Computed values

formula; functional; remark; mean electron effective mass [m_e]; expt.
tetragonal BaTiO3; r2SCAN meta-GGA; doubtful; 0.67; electron mass 6.5 m_e (n-type)